First-principles data

DFT (PBEsol) predicts that iron incorporated on the copper sublattice in hexagonal CoCu (P63/mmc, no. 194) (1 in every 18 substituted) has a substitution energy of -0.1 eV.